BaHf4S8 in R-3m, neutral sulfur vacancy (site 1 of 2), 26-atom supercell | DFT (r2SCAN) | mean outward shift of the defect site's first shell of neighbours: -0.012 Å | largest shift of a host atom: 0.034 Å